Calculated properties

dried amorphous SiO2, with strained, exposed Si and 1.4 free OH per nm², reaction O-H* + AlMe3 → O-AlMe2* + CH4 (first ligand exchange), 1.45 nm² cell | RPBE//r2SCAN+rVV10 (remark: not checked against measurements; one patch of a glass that a learned potential made) | adsorption energy before reaction (negative if bound) -0.01 eV | reaction energy (from the separated reactants to the separated products) -1.35 eV | reaction energy (from the separated reactants to the adsorbed products, before desorption) -1.30 eV | desorption energy of the gaseous product -0.05 eV
Si(100)-(2×1) surface with every surface dimer terminated by one Cl per atom, etch step (*Si)SiCl3 + Br(g) → *Si• + SiBrCl3(g) (Br• breaking the last Si-Si back bond; once the site has reacted with 2 Cl2), A = 1.18 nm² per surface cell | HSE06-D3(BJ)//r2SCAN+rVV10 with a ωB97M-V cluster correction (remark: not checked against measurements; includes the strain of a crowded layer; without the halogen atom's spin-orbit coupling) | adsorption energy before reaction (negative if bound) -0.22 eV
Ge(111), with one Br on each top Ge atom, etch step (*Ge)3GeBr + H2O(g) → (*Ge)3Ge(OH) + HBr(g) (H2O replacing Br), 1.25 nm² cell | RPBE//r2SCAN+rVV10 (remark: not checked against measurements) | adsorption energy before reaction (negative if bound) 0.04 eV | reaction energy (from the separated reactants to the separated products) 0.47 eV | reaction energy (from the separated reactants to the adsorbed products, before desorption) 0.45 eV | desorption energy of the gaseous product 0.02 eV